First-principles data

ordered Hf₀.₅Zr₀.₅O₂ (space group Pc, monoclinic), Fe at the Hf position, total magnetic moment 5 μB for q = +1 and 6 μB for q = 0 / DFT (r2SCAN) (remark: the same atoms are lower as another defect; the spin is unsure; a lower electronic state was found; such barriers missed their lab check, and real ones can be far lower) / classical capture barrier from the configuration-coordinate curves (electron capture at charge +1): 1.56 eV